{"compound": "AgHg2BSe4", "space_group": "I-4", "method": "HSE06", "calculated E_gap [eV]": 0.67}
{"compound": "Ce2Pd9Sb3", "space_group": "Cmcm", "method": "r2SCAN", "magnetic moment per atom [μB per atom]": 0.00}